{"compound": "otherwise bare Si₀.₅Ge₀.₅(001)-2×1 surface, biaxially strained by −2.0% to match the in-plane lattice of Si", "system": "reaction Al(CH3)2* → AlCH3* + CH3* (decomposition of an adsorbed fragment; the group's CH3 moves to a surface Si atom that is three or more bonds from its site, and its Al atom bonds to a surface Si atom that is two bonds from its site) at the two atoms of one dimer (Si-Al(CH3)2 and Si-CH3), surface supercell of 2.36 nm²", "method": "r²SCAN+rVV10", "remark": "a state with two lone dangling bonds may have a lower, spin-polarized form; one random arrangement of the alloy; the surface rearranged as it relaxed", "C-Si bond length of the newly formed bond in the product [Å]": 1.88, "Al-Si bond length of the newly formed bond in the product [Å]": 2.46}